First-principles data

Within Boltzmann equation in PBEsol, ZnInGaO4 in R3m (temperature: 300) is found to have a mean lattice thermal conductivity at 300 K by the Boltzmann equation in PBEsol of 21.03 W/(m K), a lattice thermal conductivity in its worst direction at 300 K by the Boltzmann equation in PBEsol of 16.41 W/(m K), a ratio of the best direction's lattice thermal conductivity to the worst's at 300 K by the Boltzmann equation in PBEsol of 1.42, a mean width of the phonons, as a share of their frequency, at 300 K by the Boltzmann equation in PBEsol of 1.50 % and a share of the lattice thermal conductivity that is tunnelling between modes at 300 K by the Boltzmann equation in PBEsol of 1.00 %.

NaAsTeO6 in P-31c was studied in r²SCAN, where its net moment equals 0.00 μB per atom.